Calculated properties

## TiO₂ (rutile, P4₂/mnm, clean (110) surface), reaction Ti(OCH3)3* + CH3OH(g) → Ti(OCH3)4* + H* (on O) at a top Ti atom (originally bonded to 5 O), 1.15 nm² surface cell
HSE06-D3(BJ)//r2SCAN+rVV10 results
remark: not checked against measurements; a state may be metastable; sensitive to the slab's thickness
reaction energy of the ligand's uptake: -0.75 eV

## (100)-oriented HfF₄ surface, reaction Hf(SCH3)2* + F* + CH3SH(g) → Hf(SCH3)3* + HF(g) at a top Hf atom (originally bonded to 6 F), 1.52 nm² surface cell
r2SCAN+rVV10 results
remark: not checked against measurements; a state may be metastable
reaction energy of the ligand's uptake: 0.87 eV

## fluorinated bixbyite In₂O₃(111) with 3.4 F/nm², reaction In* + F* + SiI4(g) → InI* + SiFI3(g) at a top In atom (originally bonded to 3 O and 3 F), 1.78 nm² surface cell
r2SCAN+rVV10 results
remark: not checked against measurements
reaction energy of the ligand's uptake: -1.20 eV

## InF3(01-12), reaction In* + F* + SiH4(g) → InH* + SiH3F(g) at a top In atom (originally bonded to 6 F), 1.17 nm² cell
RPBE//r2SCAN+rVV10 results
remark: not checked against measurements; a state may be metastable
reaction energy of the ligand's uptake: 0.01 eV

## AlOF in amorphous form, reaction Al* + F* + Ga(NMe2)3(g) → Al(NMe2)* + GaF(NMe2)2(g) at a top Al atom (originally bonded to 4 F and 2 O), reconstructed surface, 1.39 nm² cell
rev-vdW-DF2//r2SCAN+rVV10 results
remark: not checked against measurements; one site of one small amorphous model
reaction energy of the ligand's uptake: 0.05 eV

## alpha-AlF₃ (011̄2) slab with one surplus AlF₃ formula unit on the surface, reaction Al* + F* + HNMe2(g) → Al(NMe2)* + HF(g) at the added Al atom (originally bonded to 5 F), 1.92 nm² surface cell
ωB97M-V//r2SCAN+rVV10 results
remark: not checked against measurements
reaction energy of the ligand's uptake: 0.28 eV

## clean Cr₂O₃(011̄2), reaction Cr* + HCOOH(g) → Cr(HCOO)* + H* (on O) at a top Cr atom (originally bonded to 5 O), 1.32 nm² surface cell
RPBE//r2SCAN+rVV10 results
remark: not checked against measurements
reaction energy of the ligand's uptake: -1.35 eV

## clean MgO(100), reaction Mg* + Hacnac(g) → Mg(acnac)* + H* (on O) (acnac = 4-iminopent-2-en-2-olate) at a top Mg atom (originally bonded to 5 O), 1.41 nm² surface cell
r2SCAN+rVV10 results
remark: not checked against measurements
reaction energy of the ligand's uptake: -1.00 eV

## fluorinated α-Al2O3(0001), with 10.2 F per nm², reaction Al(CO)* + CO(g) → Al(CO)2* at a top Al atom (originally bonded to 3 F and 3 O), in a rebuilt form of the surface, 1.37 nm² cell
rev-vdW-DF2//r2SCAN+rVV10 results
remark: not checked against measurements; a state may be metastable; the starting site has a lower form; the surface has many rebuilt forms, and lower ones may exist
reaction energy of the ligand's uptake: 0.01 eV

## amorphous HfOF2, reaction HfCl* + F* + SiCl4(g) → HfCl2* + SiFCl3(g) at a top Hf atom (originally bonded to 6 F), 1.39 nm² cell
RPBE//r2SCAN+rVV10 results
remark: not checked against measurements; one site of one small amorphous model
reaction energy of the ligand's uptake: 0.23 eV

## five-coordinate site of GaF₃(011̄2), reaction GaCl* + F* + SiCl4(g) → GaCl2* + SiFCl3(g) at a top Ga atom (originally bonded to 5 F), 2.01 nm² surface cell
RPBE//r2SCAN+rVV10 results
remark: not checked against measurements; a state may be metastable
reaction energy of the ligand's uptake: 0.01 eV

## α-cristobalite SiO₂(101) at a surface fluorine density of 4.9 nm⁻², reaction Si* + F* + CH3SH(g) → Si(SCH3)* + HF(g) at a top Si atom (originally bonded to 3 O and 1 F), 1.63 nm² surface cell
ωB97M-V//r2SCAN+rVV10 results
remark: not checked against measurements
reaction energy of the ligand's uptake: 0.80 eV

## fluorinated rutile SnO₂(110) surface with F coverage of 9.3 nm⁻², reaction Sn* + F* + Al(CH3)3(g) → Sn(CH3)* + AlF(CH3)2(g) at a top Sn atom (originally bonded to 5 O and 1 F), 1.29 nm² surface cell
RPBE//r2SCAN+rVV10 results
remark: not checked against measurements; a state may be metastable; sensitive to the slab's thickness
reaction energy of the ligand's uptake: -1.45 eV

## fluorinated monoclinic HfO₂(1̄11) surface at a F coverage of 18.3 nm⁻², reaction Hf(OCH3)* + F* + Si(CH3)3(OCH3)(g) → Hf(OCH3)2* + SiF(CH3)3(g) at a top Hf atom (originally bonded to already come out onto the surface, 6.3 Å from its site, and has 6 F), reconstructed surface, 1.31 nm² cell
HSE06-D3(BJ)//r2SCAN+rVV10 results
remark: not checked against measurements; includes a rearrangement of the surface; the surface has many rebuilt forms, and lower ones may exist; the surface is metastable, as it has a lower form
reaction energy of the ligand's uptake: -0.36 eV

## (101̄4)-oriented CoCl₂ surface, reaction Co* + pyridine(g) → Co(py)* (py = pyridine) at a top Co atom (originally bonded to 5 Cl), 1.49 nm² surface cell
RPBE//r2SCAN+rVV10 results
remark: not checked against measurements
reaction energy of the ligand's uptake: -0.51 eV

## LaF3(0001), reaction La* + F* + SiCl4(g) → LaCl* + SiFCl3(g) at a top La atom (originally bonded to 9 F), 1.33 nm² cell
ωB97M-V//r2SCAN+rVV10 results
remark: not checked against measurements
reaction energy of the ligand's uptake: -0.74 eV